DFT results

LiBrF4 (P4/nmm) / r2SCAN+rVV10 / net magnetic moment μ 0.0 μ_B/atom